formula; space group; case; theory; remark; result
tetragonal BaTaAsO₂; P4/mmm; -; DFT-PBEsol; -; "density of states within about 0.2 eV of the Fermi energy 0.218 states/eV per atom; G_VRH 73.72 GPa; E_VRH 186.7 GPa; elastic stiffness constant C11 266.0 GPa; elastic stiffness constant C12 139.1 GPa; elastic stiffness constant C13 38.76 GPa"
monoclinic Ga₂AlSb₃; C2/m; (001) in-plane biaxial strain of -2%; DFT-PBEsol; -; "density of states within about 0.2 eV of the Fermi energy 0.357 states/eV per atom; E_strained − E_unstrained 8.455 meV atom⁻¹; half-trace of the in-plane stress tensor (compression negative) -2.936 GPa"
tetragonal CaHfCd₆; P4/mmm; -; RPBE; -; density of states within about 0.2 eV of the Fermi energy 0.574 states/eV per atom
trigonal InGaNSb; P3m1; -; DFT-r2SCAN; -; density of states within about 0.2 eV of the Fermi energy 0.177 states/eV per atom
HfZrNbN3; Imm2; -2% uniaxial strain along [100]; DFT (LDA); -; density of states within about 0.2 eV of the Fermi energy 0.327 states/eV per atom
tetragonal AgZn; P4/mmm; +3% shear deformation between [110] and [001]; DFT-PBEsol; -; "density of states within about 0.2 eV of the Fermi energy 0.242 states/eV per atom; Fermi-surface average of v_F 14.31 10⁵ m/s; E_strained − E_unstrained 2.403 meV atom⁻¹; shearing stress 1.821 GPa"
Bi2FeAlO6; C2/m; at 2 GPa; PBE+U; doubtful: the result may owe much to the strain of another method's geometry; "density of states within about 0.2 eV of the Fermi energy 0.032 states/eV per atom; spin polarization P close to the Fermi level 36.25 %; maximum atom-resolved spin moment 4.217 μB"
monoclinic CrVTe₄; P2/m; -; rev-vdW-DF2; -; "density of states within about 0.2 eV of the Fermi energy 0.741 states/eV per atom; spin polarization P close to the Fermi level 67.95 %; maximum atom-resolved spin moment 2.683 μB"
orthorhombic AuPb₂Sn₂; Ccc2; -; DFT-PBEsol; -; density of states within about 0.2 eV of the Fermi energy 0.494 states/eV per atom
orthorhombic ordered Sr₀.₅Ca₀.₅RuO₃; Imm2; -; DFT-r2SCAN; -; "density of states within about 0.2 eV of the Fermi energy 0.276 states/eV per atom; spin polarization P close to the Fermi level -99.64 %; maximum atom-resolved spin moment 1.455 μB"
tetragonal IrCoAl₂; P4/mmm; +1.6% [100] uniaxial strain; DFT (LDA); -; "density of states within about 0.2 eV of the Fermi energy 0.371 states/eV per atom; Fermi-surface average of v_F 3.489 10⁵ m/s; maximum atom-resolved spin moment 0.000 μB"
tetragonal La₂RuAlO₆; P4/mmm; -; DFT-r2SCAN; -; density of states within about 0.2 eV of the Fermi energy 0.256 states/eV per atom
monoclinic Ni₂InSb; P2₁; external pressure of 4 GPa; DFT-r2SCAN; -; density of states within about 0.2 eV of the Fermi energy 0.436 states/eV per atom
LuGa3; Pm-3m; -; DFT-PBEsol; -; density of states within about 0.2 eV of the Fermi energy 0.390 states/eV per atom
hexagonal CaGa₂; P6/mmm; -; DFT-r2SCAN; doubtful: it relaxed to a cell whose proportions differ from the given one's by over 8%; "density of states within about 0.2 eV of the Fermi energy 0.438 states/eV per atom; Fermi-surface average of v_F 5.934 10⁵ m/s"
TiSnS₄; -; atomically thin sheet; DFT (LDA); -; density of states within about 0.2 eV of the Fermi energy 0.160 states/eV per atom